## aluminium nitride [R3m], electrons
HSE06 + spin-orbit coupling results
highest power factor normalised by the relaxation time at 300 K: 8.6 ×10¹⁰ W/(m K² s)
highest power factor normalised by the relaxation time at 600 K: 23 ×10¹⁰ W/(m K² s)
highest power factor normalised by the relaxation time at 900 K: 38 ×10¹⁰ W/(m K² s)

## alpha-zirconium nitride iodide [Pmmn], electrons
r²SCAN + spin-orbit coupling results
highest power factor normalised by the relaxation time at 300 K: 6.1 ×10¹⁰ W/(m K² s)
highest power factor normalised by the relaxation time at 600 K: 12 ×10¹⁰ W/(m K² s)
highest power factor normalised by the relaxation time at 900 K: 17 ×10¹⁰ W/(m K² s)

## Ca5FeSi6O18 [P-1]
r²SCAN+U results
single-axis rms displacement u_rms (Ca, 298 K): 0.082 Å
single-axis rms displacement u_rms (Fe, 298 K): 0.078 Å
single-axis rms displacement u_rms (Si, 298 K): 0.068 Å
single-axis rms displacement u_rms (O, 298 K): 0.095 Å

## Sr4Sn4O11 [P1]
r²SCAN results
remark: signs depend on the cell's orientation
piezoelectric stress constant (e21): 1.73 C m⁻²
piezoelectric stress constant (e22): 0.75 C m⁻²
piezoelectric stress constant (e23): 1.01 C m⁻²
piezoelectric stress constant (e24): 0.14 C m⁻²
piezoelectric stress constant (e25): -0.33 C m⁻²
piezoelectric stress constant (e26): -0.98 C m⁻²

## AgZnCrF6 [P-31c], 300 K
r²SCAN+U results
phonon thermal conductivity (κph): 1.7 W/(m·K)
κ_lat without phonon-isotope scattering: 1.7 W/(m·K)
κL at 100 nm grain size: 1.5 W/(m·K)
thermal diffusivity α (lattice only): 0.65 mm²/s
volumetric heat capacity at constant volume: 2.57 MJ/(m³ K)
anharmonic linewidth/frequency (heat-capacity-weighted, %): 4.0

## HfTi2S6 [P-31m]
r²SCAN+rVV10 results
E_coh with spin-orbit coupling: 5.42 eV/atom

## DyBi2O4I [P4/mmm], 300 K
r²SCAN results
median group speed of heat-carrying modes in the direction of poorest heat conduction: 1.5 km s⁻¹
median lifetime of heat-carrying phonons along the direction of lowest thermal conductivity: 42 ps

## Cd2ZnS3 [Imm2]
r²SCAN results
largest linear electro-optic coefficient: 3.31 pm/V
maximum n³r: 43.0 pm/V
maximum n³r/ε with ε along the applied field: 4.77 pm/V